Simulation summary

Al4As2NP (space group I-42m) was studied in mBEEF (remark: doubtful), where its hole conductivity effective mass (directional harmonic mean) equals 0.393 mₑ.

Fe2O6Sr (space group P-31m) was studied in r²SCAN+rVV10, where its hole conductivity effective mass (directional harmonic mean) equals 1.457 mₑ and its maximum atom-resolved spin moment equals 2.471 Bohr magnetons.